First-principles data

Crystal; Symmetry; Functional; Splitting of the top two valence bands [eV]
tetragonal Mg5SeS4; I4/mmm; r2SCAN; 0.00
tetragonal LiAg2AsO4; I-4; r2SCAN; 0.12
monoclinic C7H16B9N; Cc; r2SCAN+rVV10; 0.00
tetragonal MgHgCd2S4; I-42m; r2SCAN+rVV10; 0.00
monoclinic SrGeV2O8; C2/c; r2SCAN; 0.00
tetragonal MgCdGa4S8; P-4; r2SCAN; 0.00
monoclinic NaICl3; C2/m; r2SCAN+rVV10; 0.11
AgHfO(AsO4); C2/c; r2SCAN; 0.07